compound  space group  case  functional  energy change on substituting a proton for a hole [eV]
HfO2  Pca21  interstitial H  derived from the study of a defect (r2SCAN, against HSE06's band edges), and from the study of self-trapping (r2SCAN, with the carrier's self-interaction removed)  -1.19